DFT (r2SCAN) predicts that BAs (space group F-43m) (in tension along [211], other stresses relaxed) has an interatomic distance of the most elongated B-As neighbor pair at 12.5% strain in tension of 2.296 Å, an interatomic distance of the most elongated B-As neighbor pair at 15% strain in tension of 2.364 Å, an interatomic distance of the most elongated B-As neighbor pair at 16.2% strain in tension of 2.407 Å, an interatomic distance of the most elongated B-As neighbor pair at 17.5% strain in tension of 2.447 Å, an interatomic distance of the most elongated B-As neighbor pair at 18.1% strain in tension of 2.477 Å and an interatomic distance of the most elongated B-As neighbor pair at 18.8% strain in tension of 2.509 Å.